Simulation summary

As4GeMg2Si (space group I-4); HSE06 hybrid DFT; enthalpy of formation -0.39 eV per atom
FeGa (space group Cmcm); MACE-MPA-0 (machine-learned potential) (remark: not the ground state; doubtful: it relaxed to a cell whose proportions differ from the given one's by over 8%); enthalpy of formation -0.01 eV per atom
F6MgSn (space group P312); vdW-DF2; enthalpy of formation -3.10 eV per atom
Ba4BiOSb (space group I4mm); LAK (remark: doubtful: it includes the strain energy of another functional's geometry); enthalpy of formation -1.64 eV per atom
CoPd2Ni (space group P4/mmm); SevenNet-l3i5 (machine-learned potential); enthalpy of formation 0.05 eV per atom
AlIn6Sb7 (space group R3m); r2SCAN meta-GGA; enthalpy of formation -0.24 eV per atom
CdS4Se2Zn5 (space group P3m1); r2SCAN meta-GGA; enthalpy of formation -0.89 eV per atom
HgMg3O4 (space group C2/m); r2SCAN meta-GGA; enthalpy of formation -2.22 eV per atom
MgTiZr2 (space group P4/mmm); r2SCAN meta-GGA; enthalpy of formation -0.01 eV per atom
PdAuIn2 (space group P-3m1); r2SCAN meta-GGA; enthalpy of formation -0.41 eV per atom
Cl4CuNa3 (space group I-42m); HSE06 hybrid DFT; enthalpy of formation -1.56 eV per atom
AgAl3As2Te2 (space group P-4m2); PBEsol+D3(BJ); enthalpy of formation -0.25 eV per atom
Rb3Al2GaBi3H3 (space group R3); r2SCAN meta-GGA; enthalpy of formation -0.36 eV per atom
GaNb6Ti (space group Amm2); rMS-RPBEl (remark: doubtful: it includes the strain energy of another functional's geometry); enthalpy of formation -0.10 eV per atom
RhTi3 (space group Pm-3n); DFT (PBEsol); enthalpy of formation -0.43 eV per atom
AgSSeY (space group P3m1); DFT (PBEsol); enthalpy of formation -1.28 eV per atom
As2B3BiGaSb (space group Cm); DFT (PBEsol); enthalpy of formation 0.45 eV per atom
Ti4MoIr3 (space group I4/mmm); DFT (PBEsol); enthalpy of formation -0.79 eV per atom
Ge2Mo3SiTa3 (space group P-62m); DFT (PBEsol); enthalpy of formation -0.46 eV per atom
LiRu2Si (space group Fm-3m); MACE-MPA-0 (machine-learned potential); enthalpy of formation -0.35 eV per atom
Ga2Hf5Ru4Sc (space group I4/mmm); r2SCAN meta-GGA; enthalpy of formation -0.69 eV per atom
C2HfMo3N2 (space group P-3m1); RPA@r²SCAN (remark: doubtful: it includes the strain energy of another functional's geometry); enthalpy of formation -0.36 eV per atom
CuScTe2 (space group I-42d); DFT (PBEsol); enthalpy of formation -0.56 eV per atom
Ti2C (space group R-3m); r2SCAN meta-GGA; enthalpy of formation -0.77 eV per atom